In the lab, CsHSe (Pm-3m) shows a formation enthalpy of -36.7 kcal/mol (298 K). Calculations on CsHSe (space group P4/nmm) with r2SCAN meta-GGA yield an E$_{form}$ of -0.85 eV per atom.
With r2SCAN meta-GGA, we obtain for Na$_{5}$AgGe$_{2}$S$_{7}$ (space group #15) an E$_{form}$ of -0.97 eV per atom.
Calculations on Rb$_{2}$ZrAs$_{2}$ (space group #122) with r2SCAN+rVV10 (remark: without LO-TO splitting) yield a highest-frequency Γ mode without LO–TO splitting of 251 cm⁻¹.
With r2SCAN meta-GGA, we obtain for Cu$_{2}$CdTiTe$_{4}$ (space group #111) a high-frequency dielectric constant of 7.90, a frequency of the lowest Γ-point optical mode of 47 cm⁻¹, an ω$_{max}$(Γ) with LO–TO splitting of 284 cm⁻¹ and a reciprocal effective permittivity for polarons (1/ε∞ − 1/ε0) of 0.0148.
With r2SCAN meta-GGA, we obtain for GdOs$_{4}$Sb$_{12}$ (space group #204) a mean atomic volume of 24.1 A^3/atom.
Calculations on In$_{13}$N$_{3}$ (space group #160) with r2SCAN+rVV10 yield a magnetization M of 0.00 μB/atom.
With r2SCAN meta-GGA, we obtain for CaThF$_{6}$ (space group #199) a magnetization M of 0.00 μB/atom.
With r2SCAN meta-GGA, we obtain for NaAu$_{4}$Hg (space group #216) (wavelength: 633, thickness: 10) a C* of 4, a flat-surface solar absorptance of 41 %, a visible light transmission (VLT) at 10 nm film thickness of 23 %, a width of the energy window where the principal components of Re ε differ in sign of 0.00 eV and a reflectivity difference ΔR between polarisations at λ = 633 nm of 0 points.